monoclinic GdSc15O24 (No. 5)
functional: r²SCAN
calculated density: 4.16 g/cc
energy above the lowest-energy combination of other phases: 13 meV/atom
cohesive energy (E_coh): 7.15 eV/atom

Co3NiAlSi3 (R3)
functional: r²SCAN
calculated density: 6.61 g/cc
energy above the lowest-energy combination of other phases: 26 meV/atom
cohesive energy (E_coh): 5.06 eV/atom
N(E_F): 0.12 per eV per atom

Zr(CO3)(OH)2 (P21)
functional: r2SCAN+rVV10
calculated density: 4.09 g/cc
energy above the lowest-energy combination of other phases: 37 meV/atom
cohesive energy (E_coh): 5.67 eV/atom

cubic Hf3(BO3)4 (No. 220)
functional: r²SCAN
calculated density: 5.85 g/cc
energy above the lowest-energy combination of other phases: 221 meV/atom
cohesive energy (E_coh): 7.04 eV/atom

monoclinic Rb2SiTe3 (No. 12)
functional: r2SCAN+rVV10
calculated density: 4.01 g/cc
energy above the lowest-energy combination of other phases: 10 meV/atom
cohesive energy (E_coh): 3.12 eV/atom

LiLa4Cu3O4Se4 (P-42m)
functional: r²SCAN
calculated density: 6.43 g/cc
energy above the lowest-energy combination of other phases: -3 meV/atom
cohesive energy (E_coh): 5.50 eV/atom

tetragonal K5Cu10Mg2Sb4Se2F7 (No. 139)
functional: r²SCAN
calculated density: 5.58 g/cc
energy above the lowest-energy combination of other phases: 96 meV/atom
cohesive energy (E_coh): 3.74 eV/atom
N(E_F): 0.13 per eV per atom

tetragonal Ba8Hf3Ta4O24 (No. 139)
functional: r²SCAN
calculated density: 8.01 g/cc
energy above the lowest-energy combination of other phases: 30 meV/atom
cohesive energy (E_coh): 6.89 eV/atom

cubic NiGaSb (No. 216)
functional: r²SCAN
calculated density: 7.85 g/cc
energy above the lowest-energy combination of other phases: 80 meV/atom
cohesive energy (E_coh): 3.57 eV/atom
N(E_F): 0.34 per eV per atom

triclinic Cu2Nb4O11 (No. 1)
functional: r²SCAN
calculated density: 5.29 g/cc
energy above the lowest-energy combination of other phases: 56 meV/atom
cohesive energy (E_coh): 6.22 eV/atom

monoclinic CsRb(SH)(SeH) (No. 13)
functional: r2SCAN+rVV10
calculated density: 3.69 g/cc
energy above the lowest-energy combination of other phases: 7 meV/atom
cohesive energy (E_coh): 2.91 eV/atom

AgBiO3 (Pnn2)
functional: r²SCAN
calculated density: 7.91 g/cc
energy above the lowest-energy combination of other phases: 140 meV/atom
N(E_F): 0.08 per eV per atom
measured: AgBiO3 (ilmenite-type, R-3): density 8.18 g/cm³ (296 K, from unit cell, neutron powder diffraction)